First-principles data

Crystal	System	Theory	Remark	Result
InGaZnO4 (amorphous)	O atom (bonded to 3 In and 1 Zn; 2.82 Å from the defect) at an O vacancy (charge 0; the missing O was bonded to 3 In and 1 Ga; nearest metals Ga at 1.4 Å, In at 1.9 Å, In at 2.2 Å, In at 2.6 Å and Ga at 3.4 Å)	HSE06 on r2SCAN geometries	such values missed their lab check; a learned potential made the glass	NQCC C_Q for ¹⁷O 3.70 MHz
a-InGaZnO (In:Ga:Zn = 2:1:1)	O atom (bonded to 4 In; 3.17 Å from the defect) at interstitial H (charge +1; as a hydroxyl; nearest metals Zn at 2.4 Å, Ga at 2.5 Å, In at 2.6 Å, In at 2.7 Å and In at 2.7 Å)	LAK on r2SCAN geometries	such values missed their lab check; a learned potential made the glass	NQCC C_Q for ¹⁷O -1.42 MHz
a-InGaZnO (In:Ga:Zn = 3:1:2)	O atom (bonded to 2 In and 1 Ga at 1.82 to 2.10 Å), pristine structure from quench run 2	r2SCAN with semicore states	such values missed their lab check; a learned potential made the glass	NQCC C_Q for ¹⁷O 4.66 MHz
amorphous In-Ga-Zn oxide (In:Ga:Zn = 1:3:2)	O atom (bonded to 2 Ga and 1 Zn at 1.82 to 1.92 Å), defect-free, quenched sample 5	LAK on r2SCAN geometries	such values missed their lab check; a learned potential made the glass	NQCC C_Q for ¹⁷O 4.37 MHz
a-InGaZnO (In:Ga:Zn = 2:2:1)	O atom (bonded to 2 In and 1 Ga at 1.92 to 2.12 Å), pristine structure from quench run 4	r²SCAN	such values missed their lab check; a learned potential made the glass	NQCC C_Q for ¹⁷O 3.50 MHz; asymmetry parameter of the nuclear quadrupole interaction 0.75
amorphous In-Zn-O with In:Zn = 1:3	O atom (bonded to 1 In and 3 Zn; 3.36 Å from the defect) at an O vacancy (charge +2; the missing O was bonded to 4 Zn; nearest metals Zn at 2.4 Å, Zn at 2.5 Å, Zn at 2.6 Å, Zn at 2.6 Å and Zn at 3.3 Å)	r²SCAN	such values missed their lab check; a learned potential made the glass; includes a lasting rearrangement of the glass	NQCC C_Q for ¹⁷O 1.64 MHz; asymmetry parameter of the nuclear quadrupole interaction 0.19
a-InGaZnO (In:Ga:Zn = 1:1:2)	O atom (bonded to 1 In and 2 Ga at 1.82 to 2.15 Å), pristine structure from quench run 6	r2SCAN with semicore states	such values missed their lab check; a learned potential made the glass	NQCC C_Q for ¹⁷O 4.07 MHz
amorphous In-Ga-O with In:Ga = 3:1	O atom (bonded to 4 In; 3.47 Å from the defect) at an O vacancy (charge 0; the missing O was bonded to 2 In and 2 Ga; nearest metals Ga at 1.8 Å, In at 1.9 Å, Ga at 2.2 Å, In at 2.7 Å and Ga at 3.3 Å)	r²SCAN	such values missed their lab check; a learned potential made the glass; it may ionize in a larger cell; the sign means little, as η is near 1	NQCC C_Q for ¹⁷O 1.25 MHz; asymmetry parameter of the nuclear quadrupole interaction 0.92